clean InP(001)-2×4 reconstruction with mixed dimers, reaction SbH3(g) → SbH2* + H* (dissociative adsorption; SbH2 goes to the In atom and H to the P atom) at the two atoms of one dimer (bare In and bare P), 2.77 nm² cell; r2SCAN+rVV10; Sb-In distance at the transition state (a bond that the reaction forms) 3.28 Å; H-P distance at the transition state (a bond that the reaction forms) 1.62 Å; Sb-H distance at the transition state (a bond that the reaction breaks) 2.19 Å; lower bound on the transition state's imaginary frequency 535 cm-1